Ba3HfZr2O9 (space group Cmmm) by DFT (PBEsol) → calculated density 6.956 g cm⁻³, average nearest-neighbor distance 2.257 Å, unit cell dimension a 5.910 Å, lattice constant c 4.178 Å, first-shell ⟨d⟩ at the Ba site 2.952 Å